DD-PBE0 on HSE06 geometries gives a vanadium atom occupying a silicon lattice site in beta-Si3N4 (charge -1, spin 1, about Cs symmetry, nucleus: Si with 4 N at 1.69 to 1.75 Å, 3.16 Å from the atom with the most spin, mean of 2 alike) a net spin on the atom (in its Voronoi cell) of 0.006 electrons.
hybrid DFT (HSE06) predicts that Te on Si's site next to Te on Si's site in diamond cubic Si [Fd-3m] (charge +1, spin 1/2, about C3v symmetry, nucleus: Te with 3 Si at 2.56 to 2.57 Å, part of the defect, 2.56 Å from the atom with the most spin) (remark: probably depends on the cell's size) has a net spin on the atom (in its Voronoi cell) of 0.027 electrons, a net s spin on the atom (in its PAW sphere) of 0.025 electrons, a net p spin on the atom (in its PAW sphere) of -0.003 electrons and a net d spin on the atom (in its PAW sphere) of 0.005 electrons.
hybrid DFT (HSE06) gives the complex formed by a lutetium atom occupying a hafnium lattice site and a tin atom occupying a hafnium lattice site in monoclinic HfO2 (charge 0, spin 1/2, about C1 symmetry, nucleus: Sn with 6 O at 2.00 to 2.13 Å, part of the defect, 2.68 Å from the atom with the most spin) a net spin on the atom (in its Voronoi cell) of -0.007 electrons, a net s spin on the atom (in its PAW sphere) of -0.003 electrons, a net p spin on the atom (in its PAW sphere) of -0.006 electrons and a net d spin on the atom (in its PAW sphere) of -0.002 electrons.
DD-PBE0 on HSE06 geometries gives a chromium atom occupying a zirconium lattice site in monoclinic ZrO2 (charge 0, spin 1, about C1 symmetry, nucleus: Zr with 7 O at 2.04 to 2.28 Å, 3.1 Å from the atom with the most spin) a net spin on the atom (in its Voronoi cell) of 0.005 electrons.
r²SCAN on HSE06 geometries gives interstitial Mo in 4H-SiC [P63mc] (4H polytype, charge +2, spin 1, about Cs symmetry, nucleus: C with 4 Si at 1.85 to 1.89 Å, 4.02 Å from the atom with the most spin, mean of 2 alike) (remark: the ground state is unsure) a net spin on the atom (in its Voronoi cell) of 0.018 electrons.
PBEsol on HSE06 geometries predicts that a ruthenium atom occupying an aluminum lattice site in w-AlN (charge -2, spin 3/2, about C3v symmetry, nucleus: Ru with 4 N at 2.16 to 2.21 Å, part of the defect and with the most spin) has a net spin on the atom (in its Voronoi cell) of 2.031 electrons.
PBEsol on HSE06 geometries predicts that the antimony–vacancy pair (E center) in Ge-I (at the measured lattice, charge 0, spin 1/2, about Cs symmetry, nucleus: Ge with 4 Ge at 2.45 to 2.46 Å, 4.09 Å from the atom with the most spin, mean of 2 alike) (remark: another electronic state than HSE06's) has a net spin on the atom (in its Voronoi cell) of 0.004 electrons.
DD-PBE0 on HSE06 geometries gives a chromium atom occupying a titanium lattice site in rutile TiO2 [P42/mnm, #136] (charge +1, spin 1/2, about C1 symmetry, nucleus: Cr with 6 O at 1.62 to 2.25 Å, part of the defect and with the most spin) a net spin on the atom (in its Voronoi cell) of 1.081 electrons.